| compound | space group | method | remark | result |
|---|---|---|---|---|
| nickel zinc antimonide Ni₅ZnSb | P4/mmm | DFT-r2SCAN | metallic, and in good metals electrons carry most of the heat | bulk/shear modulus ratio 2.50; longitudinal sound velocity 5.32 km/s; shear-wave speed c_s 2.72 km/s; average sound speed v_avg 3.04 km/s; Debye temperature θ_D 387 K; minimum lattice thermal conductivity 1.1 W m-1 K-1 |
| sodium barium copper oxide NaBa₂CuO₄ | P4/mmm | DFT-r2SCAN | - | volume per atom 15.9 A^3/atom |
| lithium metagermanate (Li₂GeO₃) | C2/m | DFT-r2SCAN | - | electron effective mass at 7° from c* 0.63 m_0; conduction-band effective mass normal to that direction 0.49 m_0 |
| Nb-V-Mn compound NbV₅Mn₆ | Cmmm | DFT-r2SCAN | - | volume per atom 13.6 A^3/atom |
| Ca-Pt-Al compound CaPt₆Al₁₂ | R3̄m | DFT-r2SCAN | - | bulk modulus B_0 126 GPa |
| Ag2SnGeBr6 | R3 | r2SCAN+rVV10 | - | volume per atom 30.3 A^3/atom |
| lanthanum gold telluride La₆AuTe₂ | P6̄2m | r2SCAN+rVV10 | - | net spin moment with SOC 1.49 μB per formula unit |
| Ti-Fe-Ga compound Ti₃Fe₂Ga₃ | P6̄2m | DFT-r2SCAN | - | unscreened free-carrier plasma energy ħω_p 3.53 eV; smallest eigenvalue of the unscreened plasma frequency tensor 2.64 eV; position of the lowest plasmon resonance 16.22 eV; −ε_1/ε_2 at 633 nm 0.05; solar absorptance of an opaque sample 41 %; luminous transmittance of a 10 nm thick film 21 % |
| Sr-Ni-Ga compound SrNi₆Ga₁₂ | R3̄m | DFT-r2SCAN | - | mean imaginary part of the interband dielectric function from 800 to 2500 nm 56 |
| ZrSn(PO₄)₂ | C2/m | DFT-r2SCAN | - | ΔE(VB1–VB2) 0.83 eV |
| potassium arsenide K₂As | R3̄m | r2SCAN+rVV10 | - | m*_DOS (electrons) 0.25 m_0; conduction-band effective DOS at 300 K 3.2e+18 per cm³; energy difference between the first and second conduction bands 1.72 eV; m_h* 3.1 m_0; valence-band density-of-states effective mass 4.8 m_0; VB effective density of states at 300 K 2.6e+20 per cm³ |
| chromium zinc nitride Cr₂ZnN | R3m | DFT-r2SCAN | - | DOS(E_F) 0.21 per eV per atom |